orthorhombic LuSn2 [No. 63] (r2SCAN structure, axes c < a < b) was studied in PBEsol + Boltzmann transport with a constant relaxation time (remark: the same calculation in r2SCAN missed its lab check on Hall coefficients for a constant mean free path; the mean Hall coefficient's sign depends on the scattering that is assumed), where its low-field ordinary Hall constant at 295 K for a field applied along the a direction (positive if hole-like) equals -0.899 ×10⁻¹⁰ m³/C, its ordinary Hall coefficient R_0 at 295 K in a weak field parallel to b (negative for electron-like carriers) equals -1.43 ×10⁻¹⁰ m³/C, its low-field ordinary Hall coefficient R_H at 295 K for B ∥ c equals -1.85 ×10⁻¹⁰ m³/C and its direction-averaged ordinary low-field Hall coefficient R_H at 295 K (negative for electrons) equals -1.39 ×10⁻¹⁰ m³/C.
Within RPBE on rescaled r²SCAN geometries, a self-supporting film (orientation (001), thickness 1.7 nm) of orthorhombic TiSi2 [No. 70] (with a the shortest axis and c the longest, 8 atomic layers, 300 K, current along [1-10]) (remark: not checked against measurements) is found to have a Sharvin conductance per unit width of 10.5 G₀/nm, a Sharvin conductance per unit area of 0.473 ×10¹⁵ S/m², a ratio of ballistic conductance per cross-sectional area to that of the bulk of 0.771 and a fraction of bulk conductivity at the same constant scattering time of 0.503.
the reaction MoOCl4* + SiCl3* → MoOCl3* + SiCl4* on Si-terminated hexagonal MoSi2(10-11) was studied in RPBE//rev-vdW-DF2 (remark: further bonds break past the saddle), where its barrier height from the separately adsorbed reactants equals 0.97 eV.
the removal of one fluorine atom from an isolated GeHF2Cl molecule to leave GeHFCl was studied in ωB97M-V//ωB97X-D3(BJ) (remark: not checked against measurements), where its BDE at 0 K equals 5.34 eV.